Calculated properties

When a surface W atom (bonded to 10 W, and to Cl and Ti of the adsorbate; 0.1 Å above the adsorbate-free surface's top heavy atom; one of 2 alike) beside the adsorbed product of the step TiCl3* → TiCl2* + Cl* (earlier: TiCl4 dissociates at its bond to Cl) on clean W(110) surface (coverage 0.88 × 10¹⁴ cm⁻²) is calculated with r²SCAN on r²SCAN+rVV10 geometries (remark: the product may have lower forms), the Bader charge of W (ground state) is 0.19 e and the Bader charge of W (with the core hole, counting its charge) is -0.41 e.